Calculated properties

formula & system & functional & remark & core-level Al 2p3/2 binding energy (from the vacuum level of the adsorbate-free surface, calibrated to one measured line) [eV] \\
\hline
clean α-Al$_2$O$_3$(0001) surface & surface Al atom (bonded to 3 O, and to C of the adsorbate; 0.5 Å above the adsorbate-free surface's top heavy atom; one of 2 alike) beside reacted GaMe3 (split into CH3Ga (on O) and 2 × CH3 (on Al)), 0.73 nm⁻² coverage & HSE06 ΔSCF on r2SCAN+rVV10 geometries & its lab check passed, but had no case like this; its calibration, in a metal, may not carry over; other products may be lower & 77.53 \\